Cmcm Fe₃Al₂Si₄(001)/Fm-3m ZrO₂(111) stack by r2SCAN+rVV10 → shortest interatomic distance across the interface 1.84 Å, interface dipole -0.13 eV
P-31m SrSb₂O₆(10-12)/Fd-3m Si(100) stack by r2SCAN+rVV10 → work of separation (WoS) 2.34 J/m^2, shortest interatomic distance across the interface 1.64 Å, interface dipole -0.21 eV
interface of Bi0.5Y0.5LuO3 with SrSn0.75Hf0.25O3, coherently strained to (001)-oriented Bi0.5Y0.5LuO3 by a dielectric-dependent hybrid + spin-orbit coupling (remark: this method failed a lab check: barrier for electrons) → electron barrier from Bi0.5Y0.5LuO3 into SrSn0.75Hf0.25O3 -0.539 eV
P_Si at the Ti₃SiC₂(0001)/4H-SiC(0001) interface, 3.05×10¹⁴ cm⁻² by hybrid DFT (HSE06) (remark: an idealized interface; the same calculation in r2SCAN failed its lab check on Si and Ge) → substitutional site energy on the Si site in the interior of 4H-SiC, relative to the main interface site 1.51 eV, substitutional site energy on the silicon sublattice, third atomic layer of 4H-SiC, with the main interface site as zero 0.83 eV, energy of the impurity substituting for Si in the first atomic layer of 4H-SiC, relative to the main interface site 0.00 eV, E(Si site, bulk Ti₃SiC₂) − E(main interface site) -1.15 eV
P6/mmm NbAu₂(10-10)/Fd-3m LaRh₂(111) stack by r2SCAN+rVV10 → work of separation (WoS) 3.71 J/m^2, shortest interatomic distance across the interface 2.75 Å, contact potential difference Φ(NbAu₂) − Φ(LaRh₂) 3.36 eV
P4/nmm LaOCl(001)/InSe monolayer stack by r2SCAN+rVV10 (remark: an idealized interface; this method failed its lab check) → inverse interfacial capacitance density in the static limit 11.7 m²/F, relaxed-ion equivalent oxide thickness change ΔEOT 4.1 Å
Pm-3n Nb₃Au(111)/P4/mmm TiAl(101) stack by r2SCAN+rVV10 → work of separation (WoS) 3.62 J/m^2, shortest interatomic distance across the interface 2.39 Å, contact potential difference Φ(Nb₃Au) − Φ(TiAl) -0.42 eV
Fm-3m Ca(111)/C2/c Ta₆S(001) stack by r2SCAN+rVV10 → shortest interatomic distance across the interface 3.01 Å
Fm-3m ScSe(100) on P4/nmm ThOS(001) by r2SCAN+rVV10 with HSE06 band edges (remark: this method failed a lab check: a barrier's change between two metals on one substrate) → Schottky barrier Φn -0.41 eV, Schottky barrier Φp 2.26 eV
NbNi3 on 4H-SiC(000-1) by DFT (r2SCAN) → interfacial energy 1.61 J/m^2
P-3m1 NiTe2(0001) on R-3m KLaS2(0001) by r2SCAN+rVV10 (remark: this method failed a lab check: work of separation) → work of separation (WoS) 0.22 J/m^2
Pnnm FeSe2(001) on R-3m Ba3P2O8(0001) by r2SCAN+rVV10 → work of separation (WoS) 0.35 J/m^2, shortest interatomic distance across the interface 3.32 Å, interface dipole 1.05 eV
P4/nmm LaOF(001)/Fm-3m HfN(100) stack by r2SCAN+rVV10 (remark: this method missed its lab check) → static relative permittivity of the film normal to the interface 10.7
Fm-3m Co(110)/R3m GeTe(11-20) stack by r2SCAN+rVV10 → shortest interatomic distance across the interface 2.30 Å, interface dipole 0.10 eV
P-4m2 InGaP₂(001) [zincblende (100)]/I-42d MgGeP₂(001) heterostructure by r2SCAN+rVV10 (remark: not checked against measurements) → hole barrier from InGaP₂ into MgGeP₂ 0.26 eV, electron barrier from MgGeP₂ into InGaP₂ -0.04 eV
Tl(0001) deposited on GaPO₄(01−12) (berlinite type) by r2SCAN+rVV10 with HSE06 band edges → Schottky barrier Φn 2.64 eV
interface of InSb₀.₁₈₇₅As₀.₈₁₂₅ with Ga₀.₆₂₅Al₀.₃₇₅Sb, coherently strained to (001)-oriented InAs by HSE06 + spin-orbit coupling → electron barrier from InSb0.1875As0.8125 into Ga0.625Al0.375Sb 1.180 eV, hole barrier from InSb0.1875As0.8125 into Ga0.625Al0.375Sb -0.228 eV, calculated energy gap of InSb0.1875As0.8125 0.112 eV, calculated energy gap of Ga0.625Al0.375Sb 1.064 eV
Pbca PdS₂(001)/Fm-3m LaN(100) stack by r2SCAN+rVV10 → work of separation (WoS) 0.76 J/m^2, shortest interatomic distance across the interface 2.93 Å, interface dipole 1.33 eV
Rh₃Te₂ on top of 4H-SiC(0001) by r2SCAN with HSE06 band edges (remark: this method failed its lab check) → Schottky barrier Φn 1.55 eV, Schottky barrier Φp 1.59 eV
P-4m2 Si₃Ge(112) [diamond structure (110)]/F-43m VFeSb(110) heterostructure by r2SCAN+rVV10 with HSE06 band edges → hole barrier from Si₃Ge into VFeSb -0.12 eV, electron barrier from VFeSb into Si₃Ge -0.74 eV
P6₃/mmc Ti(10-10)/R-3m PtCoO₂(01-12) stack by r2SCAN+rVV10 → work of separation (WoS) 4.76 J/m^2, shortest interatomic distance across the interface 1.97 Å, contact potential difference Φ(Ti) − Φ(PtCoO₂) -1.07 eV
Sn substituting for Ge at the NiGe(212)/Ge(001) interface, 1.55×10¹⁴ cm⁻² by hybrid DFT (HSE06) (remark: the contact is strongly strained; an idealized interface; the same calculation in r2SCAN failed its lab check) → energy change on moving the impurity from bulk germanium to the interface -0.41 eV, energy to transfer the dopant from the NiGe interior to the interface -0.36 eV, ΔE for impurity transfer (bulk Ge → bulk NiGe) -0.05 eV
Pmc2₁ AlInN₂(010) [wurtzite (10-10)]/R3m MoS₂(0001) stack by r2SCAN+rVV10 → work of separation (WoS) 0.70 J/m^2, shortest interatomic distance across the interface 2.76 Å, interface dipole 0.19 eV
Pbam PbZrO3(011) on Pmc21 ScAlN2(100) [wurtzite (11-20)] by r2SCAN+rVV10 → work of separation (WoS) 1.91 J/m^2, shortest interatomic distance across the interface 1.96 Å, interface dipole 1.94 eV